Computed values

vdW-DF-cx gives GeSi₂O₆ (space group C2, No. 5) (-0.75% biaxial strain in the (100) plane) a calculated band gap of 4.31 eV.